Calculated properties

compound, space group, method, result
Eu2Ni12P7, No. 174, DFT-r2SCAN, heat of formation -0.7 eV atom⁻¹
F2N3OP, No. 2, r2SCAN+rVV10 shifted to the HSE06 gap, long-wavelength refractive index 1.62; optical permittivity ε_opt 2.61; n at 589 nm 1.64; optical birefringence (λ → ∞) 0.433; optical birefringence at 589 nm 0.467; V_d 41